Crystal	System	Theory	Remark	Result
Al(C2H5)3 adsorbed on Al/Sc-terminated Al3Sc(111) precovered with 3.4 N(CH3)2 per nm²	1.16 nm² cell	RPBE//rev-vdW-DF2	the same calculation in rev-vdW-DF2 missed its lab check on clean surfaces	E_ads (negative if bound) 0.34 eV
hexafluorobutadiene adsorbed on hydroxylated β-Ga2O3(010), with 5.8 terminal OH and 5.8 bridging OH per nm²	intact molecule, surface coverage 0.73 nm^-2	r2SCAN+rVV10	not checked against measurements	adsorption energy E_ads (negative = exothermic) -0.68 eV
Si(OEt)4 adsorbed on Si0.5Ge0.5(100), with OH on each dimer's Si and H on its Ge, on alternate sides of the row	intact molecule, surface coverage 0.82 nm^-2	rev-vdW-DF2//r2SCAN+rVV10	not checked against measurements; one random arrangement of the alloy	adsorption energy E_ads (negative = exothermic) -0.96 eV
CH3F* on Al-terminated D0₂₃ (tI16) ZrAl3(110)	-	rev-vdW-DF2	this method missed its lab check	E_ads (negative if bound) -0.29 eV; formation energy relative to CH4(g), HF(g) and H2(g) 0.82 eV
CH3 adsorbed on Al-terminated Al3Ta(110) precovered with 17.9 Ta per nm²	1.4 nm² cell	optB88-vdW//rev-vdW-DF2	the same calculation in rev-vdW-DF2 missed its lab check on clean surfaces	E_ads (negative if bound) -3.06 eV; shift in adsorption energy vs. the clean surface (positive if weaker) -0.92 eV
Al(MeC(NMe)2)I2 adsorbed on Al-terminated Ni2Al3(10-11)	Me-amd: N,N'-dimethylacetamidinate	RPBE//rev-vdW-DF2	the same calculation in rev-vdW-DF2 missed its lab check; an adsorbate has partly split; some starts fell apart, so it may be short-lived	E_ads (negative if bound) -0.73 eV; E_f [Al(s)/CH4(g)/NH3(g)/HI(g)/H2(g) references] 1.49 eV
SiH3(NMe2) adsorbed on α-cristobalite SiO2(101) with 4.9 OCH3 per nm²	intact molecule, surface coverage 0.61 nm^-2	r2SCAN+rVV10	not checked against measurements; at best metastable, as a reacted form is lower in r2SCAN+rVV10	adsorption energy E_ads (negative = exothermic) -0.43 eV
Zn(C2H5)2 adsorbed on Mo(110) precovered with 5.3 Br per nm²	1.12 nm² cell	r2SCAN+rVV10//rev-vdW-DF2	the same calculation in rev-vdW-DF2 missed its lab check on clean surfaces; the layer rearranges into a higher form than its reference, and a lower one may exist	E_ads (negative if bound) -1.48 eV
Pt(MeCp)Me3 adsorbed on GaN(0001), with OH on three in four of the top Ga atoms and H2O on the rest	intact molecule, surface coverage 0.95 nm^-2	rev-vdW-DF2//r2SCAN+rVV10	not checked against measurements; the slab has an unscreened polarization field; the surface is metastable, as it has a lower form	adsorption energy E_ads (negative = exothermic) -0.52 eV
CH3OH on PF3/Ir(111) at a precoverage of 2.9 PF3/nm²	lateral cell area: 1.03 nm²	rev-vdW-DF2	this method missed its lab check on clean surfaces	E_ads (negative if bound) -0.76 eV; shift in adsorption energy vs. the clean surface (positive if weaker) -0.05 eV
BCl3 on mixed Cl/NH-terminated β-Si3N4(0001), 6.0 Cl and 6.0 NH per nm²	intact molecule, surface coverage 0.67 nm^-2	HSE06-D3//r2SCAN+rVV10	not checked against measurements	adsorption energy E_ads (negative = exothermic) -0.34 eV
RhH(CO)4 on CO/Rh(111) at a precoverage of 6.0 CO/nm²	lateral cell area: 1.01 nm²	r2SCAN+rVV10//rev-vdW-DF2	the same calculation in rev-vdW-DF2 missed its lab check on clean surfaces; a ligand is bound by another atom than usual; an adsorbed state may be short-lived; it may split as it lands; the slab's lower magnetic state isn't used	E_ads (negative if bound) -3.94 eV